First-principles data

low quartz (silica), P on the Si site complexed with the O vacancy, net spin moment: 0 μB for charge +3, 1 μB for charge +2, metastable defect configuration for charge +2; DD-r2SCAN (remark: it has rearranged away from the named sites; the pair isn't bound at some charges; an unsure charge correction); charge-state transition level (3+/2+) referenced to the VBM: 4.81 eV; charge-state transition level (3+/2+) under the CBM: 5.77 eV
the gas-phase reaction [GaH2(OtBu)]2 → 2 GaH2(OtBu); a collision-limit estimate on ωB97M(2)//PBE0-D3(BJ) (remark: not checked against measurements); log10 of an upper bound on the high-pressure rate constant in s⁻¹ at 200 °C: -1.4; log10 of an upper bound on the high-pressure rate constant in s⁻¹ at 300 °C: 2.4; log10 of an upper bound on the high-pressure rate constant in s⁻¹ at 400 °C: 5.1